Calculated properties

Calculations on an O vacancy holding one H (charge 0; as H on metal; the missing O was bonded to 1 In, 1 Ga and 1 Zn; nearest metals In at 1.8 Å, Zn at 2.0 Å, Ga at 2.3 Å, In at 3.7 Å and Zn at 4.1 Å) in InGaZnO4 in a low-density amorphous state at 4.75 g/cm³ with r2SCAN (remark: not checked against measurements; a learned potential made the glass; this form is never the stable one in HSE06) yield an rms width of the whole ESR spectrum from In, Ga and H hyperfine coupling of 451.5 mT, an rms width of the whole ESR spectrum from In, Ga and H hyperfine coupling with the dominant nucleus omitted of 23.8 mT and an unpaired-spin participation ratio relative to the cell size (about 170 atoms) of 0.043.